Calculated properties

| compound | symmetry | system | method | remark | result |
|---|---|---|---|---|---|
| ordered In0.25Al0.75As | P-43m, no. 215 | F(As), an ordered alloy | hybrid DFT (HSE06) | a further charge may be stable | maximum stable charge state, q_max 2 e |
| ordered Mg0.75Cd0.25Te | P-43m, no. 215 | Sn(Cd), an ordered alloy | r2SCAN+rVV10 with HSE06 band edges | - | maximum stable charge state, q_max 2 e; q_min (lowest stable charge state) 0.00 e |
| ordered ZnSe0.25S0.75 | P-43m, no. 215 | Ru(i), an ordered alloy | hybrid DFT (HSE06) | a lower state may be missing; this method missed its lab check | maximum stable charge state, q_max 2 e; q_min (lowest stable charge state) 0.00 e |
| luzonite Ga0.75Al0.25As | P-43m, no. 215 | Ag(Ga), an ordered alloy | DD-RSH-CAM | a charge may not be stable | maximum stable charge state, q_max 1 e; q_min (lowest stable charge state) -2 e |
| ordered GeSe0.25S0.75 | P-1, no. 2 | Si(S), an ordered alloy, on the 2i site with 3 Ge neighbours at a mean 2.44 Å | hybrid DFT (HSE06) | a further charge may be stable; a charge may not be stable | maximum stable charge state, q_max 4 e |
| AlN (aluminium nitride) | - | Na(Al) | DD-RSH-CAM | a further charge may be stable | maximum stable charge state, q_max 1 e; q_min (lowest stable charge state) -2 e |
| orthorhombic diantimony triselenide | Pnma, no. 62 | Bi(Se), on the 4c site with 3 Sb neighbours at a mean 2.87 Å | DD-RSH-CAM | a lower state may be missing; this method missed its lab check | maximum stable charge state, q_max 1 e |
| ordered Mg0.25Zn0.75Se | P-43m, no. 215 | As(i), an ordered alloy | r2SCAN with HSE06 band edges | a lower state may be missing; the guest may have taken a host atom's site; a further charge may be stable | maximum stable charge state, q_max 3 e |